Simulation summary

1. HfC in I4/mmm, #139, nitrogen dopant on a carbon site (N(C)), under +0.5% of biaxial strain in the (001) plane, 1 in 16: PBEsol (remark: doubtful) substitution energy -2.39 eV
2. L12 LaPd3: rev-vdW-DF2 mean Fermi velocity 7.573 10⁵ m/s
3. CaCdS2O8 in Amm2, #38: SevenNet-l3i5 (machine-learned potential) (remark: without LO-TO splitting) highest zone-center phonon 1075 cm⁻¹
4. TlSbPBr(11-20) in R3m, #160, 4.0 Å film: PBEsol ionization energy 4.69 eV
5. HfPtS2Se2 in Pm, #6: MACE-MPA-0+D3(BJ) (machine-learned potential) bulk modulus 39 GPa
6. TiPtSi2(100) in Pmn2_1, #31, 3.6 Å film: PBE electron affinity 3.83 eV
7. ScZr in P3m1, W substituting for Sc (site 2 of 5), 20% W: LDA density of states within about 0.4 eV of the Fermi level 1.391 states/eV per atom
8. dhcp K in P63/mmc, (10-10) surface, 12.2 Å film: r2SCAN computed band gap 0.00 eV; vs measured: bulk K (bcc, Im-3m): band gap = 0 eV (a metal, no gap)
9. perovskite RbMnF3: HSE06 (remark: not the ground state) computed band gap 4.22 eV
10. InGaAl2S6 in R3, #146: PBEsol static dielectric constant 18.7
11. MgLu2 in R32, #155: PET-MAD-S 1.6 (machine-learned potential) volume 26.5 Å³ per atom
12. CaMg14Mn in Amm2, #38, neutral carbon interstitial (C(i)), 32-atom cell: r2SCAN density of states within about 0.4 eV of the Fermi level 0.427 states/eV per atom, spin polarisation near the Fermi level -5.48 %, largest spin moment on one atom 4.126 μB